Calculated properties

| Compound | Symmetry | System | Functional | Result |
|---|---|---|---|---|
| paramontroseite VO<sub>2</sub> | - | +2.4% biaxial (010) strain at constant perpendicular cell length | r2SCAN+rVV10 | density of states within about 0.4 eV of the Fermi level 0.417 states/eV per atom; spin polarisation near the Fermi level 99.95 %; largest spin moment on one atom 0.928 μB; energy relative to the unstrained cell 6.863 meV/atom; mean in-plane stress, positive in tension 4.264 GPa |
| Sc<sub>2</sub>ZrN<sub>3</sub> | Immm, no. 71 | uniaxial strain ∥ [010]: -0.5% | r2SCAN | lattice constant a 3.206 Å; lattice constant b 4.494 Å; lattice constant c 9.615 Å; density 5.350 g/cm³; mean distance to the nearest neighbour 2.247 Å; shortest distance from N to its first shell of neighbours 2.247 Å |